Calculated properties

Crystal	Case	Method	Remark	Result
Ir(111)-(2×2) with 0.25 ML of O in fcc sites	C atom (in C10H10Co2O4; bonded to H, C and Co, and to Ir of the surface) of reacted dicobalt hexacarbonyl tert-butylacetylene (split into C10H10Co2O4 (on Ir), CO (on Ir and O) and CO2 (with O from the slab, with no bond to the surface)), surface coverage 0.98 nm⁻²	r2SCAN on r2SCAN+rVV10 geometries	other products may be lower	ground-state q_Bader(C) -0.29 e; final-state Bader charge of C, including the core-hole charge -1.16 e; Bader electron gain ΔN of the adsorbate in response to core ionization (overestimates the transferred charge) 1.04
(101)-oriented α-cristobalite SiO2 with a single-silanol surface concentration of 4.9 × 10¹⁴ cm⁻²	C atom (in C4H10AlO4; bonded to 3 H and C; one of 2 alike) of the adsorbed product of the step O-AlMe(OiPr)* + O3 → O-Al(OiPr)(OOOMe)* (earlier: AlMe2(OiPr) monomer binds at O-H and loses Me as CH4), surface coverage 0.61 nm⁻²	r2SCAN on r2SCAN+rVV10 geometries	the product may have lower forms	ground-state q_Bader(C) 0.07 e; final-state Bader charge of C, including the core-hole charge -1.10 e; Bader electron gain ΔN of the adsorbate in response to core ionization (overestimates the transferred charge) 0.06; max–min spread in initial-state C 1s chemical shifts among like atoms 0.06 eV
F-terminated Si(100)-(2×1) (one F per dimer atom)	C atom (in C7H5CoO2; bonded to H, 2 C and Co; one of 5 alike) of reacted CoCp(CO)2 (inserted into a surface Si-Si bond), surface coverage 0.85 nm⁻²	r2SCAN on r2SCAN+rVV10 geometries	other products may be lower	ground-state q_Bader(C) -0.09 e; final-state Bader charge of C, including the core-hole charge -1.22 e; Bader electron gain ΔN of the adsorbate in response to core ionization (overestimates the transferred charge) 0.23; max–min spread in initial-state C 1s chemical shifts among like atoms 0.14 eV
bare monoclinic HfO2(001)	C atom (bonded to H and 2 C; one of 3 alike) of intact adsorbed pyridine, coverage 0.95 per nm²	r2SCAN on r2SCAN+rVV10 geometries	the surface is metastable, as it has a lower form; a bond of the surface opens	ground-state q_Bader(C) 0.12 e; final-state Bader charge of C, including the core-hole charge -1.23 e; Bader electron gain ΔN of the adsorbate in response to core ionization (overestimates the transferred charge) 0.13; max–min spread in initial-state C 1s chemical shifts among like atoms 0.32 eV
clean α-Al2O3(0001) surface	C atom (in C4H10Ga; bonded to 3 H and C; C-C 1.54 Å) of reacted GaEt3 (split into C4H10Ga (on Al and O) and C2H5 (on Al)), surface coverage 0.73 nm⁻²	r2SCAN on r2SCAN+rVV10 geometries	other products may be lower	ground-state q_Bader(C) 0.01 e; final-state Bader charge of C, including the core-hole charge -1.09 e; Bader electron gain ΔN of the adsorbate in response to core ionization (overestimates the transferred charge) 0.13
pristine ruthenium (0001) substrate	C atom (bonded to H and 2 C; one of 2 alike) of intact adsorbed PhSH, surface coverage 0.99 nm⁻²	r2SCAN on r2SCAN+rVV10 geometries	at best metastable, as a reacted form is lower	ground-state q_Bader(C) -0.17 e; final-state Bader charge of C, including the core-hole charge -1.21 e; Bader electron gain ΔN of the adsorbate in response to core ionization (overestimates the transferred charge) 0.86; max–min spread in initial-state C 1s chemical shifts among like atoms 0.28 eV
bare (110) face of RuAl	C atom (bonded to 2 H, N and C; one of 2 alike) of intact adsorbed HNEt2, surface coverage 1.00 nm⁻²	r2SCAN on r2SCAN+rVV10 geometries	-	ground-state q_Bader(C) 0.32 e
β-silicon nitride	carbon–carbon complex (CSi–CN), charge +1, on the N site with 3 Si at 1.73 Å, atom: C with 3 N at 1.50 to 1.55 Å and 1 C at 1.68 Å, part of the defect	r2SCAN	-	C Bader charge q (ground state) 0.96 e
bare Mo(110)	C atom (bonded to 3 H and Si; one of 2 alike) of intact adsorbed SiMe2(NMe2)2, coverage 0.89 per nm²	r2SCAN on r2SCAN+rVV10 geometries	at best metastable, as a reacted form is lower; the hole is probably overscreened in this small cell	final-state Bader charge of C, including the core-hole charge -1.46 e; Bader electron gain ΔN of the adsorbate in response to core ionization (overestimates the transferred charge) 0.49
amorphous InGaZnO4 with a surface OH density of 6.9 nm⁻²	C atom (in C2H6GaO; bonded to 3 H and C) of the adsorbed product of the step O-GaEt2* + H2O → O-GaEt(OH)* + C2H6 (earlier: GaEt3 binds at O-H and loses Et as C2H6), surface coverage 0.86 nm⁻²	r2SCAN on r2SCAN+rVV10 geometries	one small patch, and a learned potential made the glass; the surface is metastable, as it has a lower form; the product may have lower forms	ground-state q_Bader(C) 0.05 e; final-state Bader charge of C, including the core-hole charge -1.06 e; Bader electron gain ΔN of the adsorbate in response to core ionization (overestimates the transferred charge) 0.13